formula, symmetry, functional, result
Ta2NbTe2Se4, P3m1, HSE06, calculated bandgap energy 0.00 eV
Ba5SrLa2Fe4O15, Cc, r2SCAN+U, net magnetization 0.37 Bohr magnetons per atom